{"formula": "clean Ge(111)-2×2 with adatoms", "case": "reaction InCl3(g) → InCl2* + Cl* (dissociative adsorption; InCl2 goes to the Ge rest atom and Cl to the Ge adatom) at an adatom and the nearest rest atom (bare Ge and bare Ge), 1.66 nm² cell", "xc": "r²SCAN+rVV10", "remark": "not checked against measurements", "ΔE_ads before reaction (negative if bound) [eV]": -2.08, "reaction energy from separated reactants to product [eV]": -1.73}
{"formula": "substitutional fluorine impurity (F_O) in amorphous In-Ga-Zn-O of composition In:Ga:Zn = 2:1:2", "case": "site average", "xc": "HISS + transition-state theory with r²SCAN prefactors", "remark": "a learned potential made the glass; not checked against measurements; a lower hop is often missed; one hop doesn't show how mobile it is", "log10 Γ for the lowest-barrier hop of F to another site, Γ in s⁻¹, q = +1, 100 °C": -8.2, "log10 Γ for the lowest-barrier hop of F to another site, Γ in s⁻¹, q = +1, 250 °C": -2.1, "log10 Γ for the lowest-barrier hop of F to another site, Γ in s⁻¹, q = +1, 400 °C": 1.3}